First-principles data

Compound	Space group	System	Method	Average outward displacement of the defect's nearest neighbors [Å]	Largest host-atom relaxation distance [Å]
Cd4Zn3S6Se	#160	Se_S[0] (site 1 of 6), 42-site supercell	DFT (r2SCAN)	0.086	0.112